Calculated properties

cadmium mercury zinc telluride Cd4HgZnTe6 (P3m1); B3LYP; calculated E_g^dir 1.382 eV
Hf-Ti-Ni-Zn compound Hf3Ti3Ni4Zn2 (I4/mmm), I4/mmm order with 78% unlike pairs; r²SCAN; crystallographic density D_x 9.506 g cm⁻³; average nearest-neighbor distance ⟨d_NN⟩ 2.660 Å; a 4.364 Å; lattice parameter c 19.17 Å